## amorphous In-Ga-Zn-O (In:Ga:Zn = 1:1:2), Zn atom (with a share of the trapped electrons; neighbours O at 1.93, 2.05 and 2.25 Å; nearest metal Ga at 2.41 Å; 4.02 Å from the defect) at interstitial H (charge -1; as a hydroxyl; nearest metals Zn at 2.3 Å, Zn at 2.3 Å, Ga at 2.5 Å, Ga at 2.8 Å and In at 3.0 Å)
r2SCAN ΔSCF results
remark: not checked against measurements; a learned potential made the glass; metals trap two of the electrons, and in HSE06 such forms are almost never as stable as charge +1; without the cell's charged background, about 0.2 eV higher per unit of positive charge
Zn 2p core-level binding energy shift relative to the Zn average in the defect-free film: 0.31 eV

## IGZO [#10], V_O, Ga and Zn ordered in rows, charge 0, on the O site with 2 Ga at 1.88 to 2.15 Å and 2 Zn at 1.97 Å, atom: Zn with 4 O at 2.01 to 2.28 Å, 1.7 Å from the defect
HSE06 ΔSCF on r2SCAN geometries results
remark: such values missed their lab check, which had only other elements
Zn 2p binding energy shift with respect to the pristine bulk: 0.16 eV

## amorphous InZnO_x (In/Zn = 1/3), Zn atom (neighbours O at 2.00, 2.01 and 2.02 Å; H at 1.67 Å; nearest metal Zn at 2.80 Å; 1.67 Å from the defect) at interstitial H (charge -1; as H on metal; nearest metals Zn at 1.7 Å, Zn at 1.7 Å, Zn at 2.5 Å, Zn at 2.7 Å and Zn at 2.8 Å)
HSE06 ΔSCF on r2SCAN geometries results
remark: not checked against measurements; a learned potential made the glass; usually not the lowest form at this charge; without the cell's charged background, about 0.2 eV higher per unit of positive charge
Zn 2p core-level binding energy shift relative to the Zn average in the defect-free film: -0.01 eV

## amorphous In-Ga-Zn oxide (In:Ga:Zn = 4:2:3), Zn atom (neighbours O at 1.93, 1.95, 2.02 and 2.05 Å; nearest metal In at 3.04 Å; 2.35 Å from the defect) at interstitial H (charge +1; as a hydroxyl; nearest metals Zn at 2.4 Å, Zn at 2.5 Å, Ga at 2.6 Å, In at 2.7 Å and In at 2.8 Å)
HSE06 ΔSCF on r2SCAN geometries results
remark: not checked against measurements; a learned potential made the glass; without the cell's charged background, about 0.2 eV higher per unit of positive charge
Zn 2p core-level binding energy shift relative to the Zn average in the defect-free film: 0.28 eV

## amorphous In-Ga-Zn-O (In:Ga:Zn = 1:3:2), nearest metal to an H on metal at an O vacancy holding one H (charge -1; with two electrons trapped on metals)
LAK ΔSCF on r2SCAN geometries results
remark: not checked against measurements; a learned potential made the glass; without the cell's charged background, about 0.2 eV higher per unit of positive charge; some sites may ionize in a larger cell; some sites aren't minima in HSE06; some sites include a lasting rearrangement of the glass; most sites are probably less stable than at charge +1
average Zn 2p binding energy shift for 6 sites occupied by Zn, with respect to the Zn average in the defect-free film: -0.07 eV
lower end of the range of Zn 2p binding-energy shifts ΔE_b at 6 Zn sites (zero at the Zn mean of the film without defects): -0.45 eV
XPS binding-energy shift of Zn 2p from the zinc average in the defect-free film (highest value among 6 sites where the probed atom is Zn): 0.16 eV

## amorphous In-Ga-Zn-O (In:Ga:Zn = 5:1:6), Zn atom (neighbours O at 2.02, 2.06, 2.06, 2.11 and 2.12 Å; nearest metal Zn at 2.81 Å), defect-free, melt-quenched sample 3
r2SCAN ΔSCF results
remark: not checked against measurements; a learned potential made the glass
Zn 2p core-level binding energy shift relative to the Zn average in the defect-free film: -0.14 eV

## amorphous Al2O3 on amorphous InGaZn4O7, Zn atom (bonded to 6 O at 1.93 to 2.29 Å; 0.1 Å into the amorphous Al2O3 from the interface) in a stack
PBEsol ΔSCF on HSE06 geometries results
remark: atoms' shifts narrowly missed their lab check; one small model of the interface; includes this model's interface dipole
ΔE_B(Zn 2p) referenced to the average line position inside the a-InGaZn₄O₇ layer: -0.32 eV
initial-state contribution to the Zn 2p core-level shift relative to the mean line inside the amorphous InGaZn₄O₇: -0.72 eV
final-state (relaxation) component of the Zn 2p chemical shift referenced to the mean peak position inside the amorphous InGaZn₄O₇: 0.40 eV

## amorphous InZnO_x (In/Zn = 1/1), Zn atom (with a share of the trapped electrons; neighbours O at 1.97, 2.03 and 2.11 Å; nearest metal In at 2.73 Å; 2.41 Å from the defect) at interstitial H (charge -1; as a hydroxyl; nearest metals Zn at 2.4 Å, Zn at 2.5 Å, In at 2.5 Å, In at 2.6 Å and In at 2.7 Å)
HSE06 ΔSCF on r2SCAN geometries results
remark: not checked against measurements; a learned potential made the glass; it may ionize in a larger cell; metals trap two of the electrons, and in HSE06 such forms are almost never as stable as charge +1; includes a lasting rearrangement of the glass; without the cell's charged background, about 0.2 eV higher per unit of positive charge
Zn 2p core-level binding energy shift relative to the Zn average in the defect-free film: -0.17 eV

## amorphous In-Ga-Zn-O (In:Ga:Zn = 2:1:1), Zn atom (neighbours O at 1.89, 2.11, 2.15 and 2.15 Å; H at 1.85 Å; nearest metal Ga at 2.89 Å; 1.85 Å from the defect) at an O vacancy holding two H (charge +2; as one H on metal and a hydroxyl; the missing O was bonded to 2 In and 2 Zn; nearest metals Zn at 1.9 Å, In at 2.2 Å, In at 2.2 Å, Zn at 2.6 Å and Zn at 3.5 Å)
HSE06 ΔSCF on r2SCAN geometries results
remark: not checked against measurements; a learned potential made the glass; without the cell's charged background, about 0.2 eV higher per unit of positive charge
Zn 2p core-level binding energy shift relative to the Zn average in the defect-free film: 0.53 eV

## amorphous In-Ga-Zn-O (In:Ga:Zn = 2:3:1), Zn atom (neighbours O at 1.94, 1.94 and 1.98 Å; H at 1.62 Å; nearest metal Zn at 2.88 Å; 1.62 Å from the defect) at interstitial H (charge -1; as H on metal; nearest metals Zn at 1.6 Å, Ga at 1.9 Å, Zn at 2.3 Å, Ga at 2.8 Å and Ga at 3.0 Å)
HSE06 ΔSCF on r2SCAN geometries results
remark: not checked against measurements; a learned potential made the glass; usually not the lowest form at this charge; without the cell's charged background, about 0.2 eV higher per unit of positive charge
Zn 2p core-level binding energy shift relative to the Zn average in the defect-free film: -0.11 eV

## amorphous In-Ga-Zn-O (In:Ga:Zn = 4:1:1), Zn atom (with a share of the trapped electrons; neighbours O at 1.93, 1.94 and 2.15 Å; nearest metal In at 2.64 Å; 1.76 Å from the defect) at an O vacancy holding one H (charge -1; as H on metal; the missing O was bonded to 2 In, 1 Ga and 1 Zn; nearest metals Zn at 1.8 Å, In at 1.8 Å, Zn at 2.5 Å, In at 2.7 Å and In at 3.5 Å)
LAK ΔSCF on r2SCAN geometries results
remark: not checked against measurements; a learned potential made the glass; it may ionize in a larger cell; metals trap two of the electrons, and in HSE06 such forms are almost never as stable as charge +1; without the cell's charged background, about 0.2 eV higher per unit of positive charge
Zn 2p core-level binding energy shift relative to the Zn average in the defect-free film: -0.29 eV

## amorphous InZnO_x (In/Zn = 1/2), nearest metal to an H on metal at an O vacancy holding one H (charge +1)
HSE06 ΔSCF on r2SCAN geometries results
remark: not checked against measurements; a learned potential made the glass; without the cell's charged background, about 0.2 eV higher per unit of positive charge; some sites include a lasting rearrangement of the glass
average Zn 2p binding energy shift for 5 sites occupied by Zn, with respect to the Zn average in the defect-free film: 0.27 eV
lower end of the range of Zn 2p binding-energy shifts ΔE_b at 5 Zn sites (zero at the Zn mean of the film without defects): -0.04 eV
XPS binding-energy shift of Zn 2p from the zinc average in the defect-free film (highest value among 5 sites where the probed atom is Zn): 0.53 eV